the dissociation of CoF(CO)2 into Co(CO)2 and F in the gas phase was studied in PBE0-D3(BJ)//ωB97X-D3(BJ) (remark: not checked against measurements; the double hybrid and the other functionals disagree), where its bond dissociation energy D_0 equals 4.59 eV. the isolated neutral Mn–Os diatomic system (lowest electronic state found) was studied in scalar-relativistic r²SCAN, where its E(next) − E(lowest) for the electron configurations found at R = 1.4 Å equals 0.76 eV, its E(next) − E(lowest) for the electron configurations found at R = 1.5 Å equals 0.75 eV, its E(next) − E(lowest) for the electron configurations found at R = 1.6 Å equals 0.58 eV, its E(next) − E(lowest) for the electron configurations found at R = 1.8 Å equals 0.13 eV and its E(next) − E(lowest) for the electron configurations found at R = 2 Å equals 0.02 eV.